GdB2O4(OH) in P21, (101) surface; r²SCAN; surface formation energy: 0.43 J/m^2
(010) PdV47N24 surface in Cm; r²SCAN; surface formation energy: 2.89 J/m^2
SnGeNb2(PO4)6 in R3, (01-12) surface; r²SCAN (remark: may be polar); surface formation energy: 1.03 J/m^2
(010) Ga2AlN3 surface in Imm2; r²SCAN; surface formation energy: 2.04 J/m^2
AgInSiSe4 in I-4, (100) surface; r²SCAN+rVV10; surface formation energy: 0.50 J/m^2
GdNi2Al3 in P6/mmm, (11-20) surface; r²SCAN; surface formation energy: 1.71 J/m^2
(110) tetragonal yttrium dicarbide surface; r²SCAN+rVV10; surface formation energy: 0.96 J/m^2
(20-23) VCrB4 surface in P6/mmm; r²SCAN; surface formation energy: 2.62 J/m^2